Calculated properties

When a shorted capacitor of polar (Pca21) ZrO2 (001) between Al(111) electrodes (8 cation planes thick, fcc Al strained to fit the film, abrupt single-domain model, polarization counted from cubic fluorite) is calculated with r2SCAN+rVV10 (remark: this method missed its lab check; the electrode is strained by up to 6.5%; includes any change in the interface's bonding), the change in electron Schottky barrier height on polarization reversal (P away from minus toward the electrode) is -0.07 eV, the thick-film-scaled ΔΦ_B for electrons (P away from electrode − P toward electrode) is -0.07 eV and the effective screening length is -0.005 Å.
When the band of the symmetric C-H stretch of CH3 bonded to C (2 modes per cell) at the reacting site after the step O-H* + Hf(MeCp)2Me(OMe) → O-Hf(MeCp)2(OMe)* + CH4 on OH-terminated α-Al2O3(0001) with 15.3 bridging OH nm⁻² (1.4 nm² cell) is calculated with PBEsol (remark: not checked against measurements; the product may have lower forms; rough, from few k-points), the in-plane IR intensity per cell (x + y) is 110 km/mol.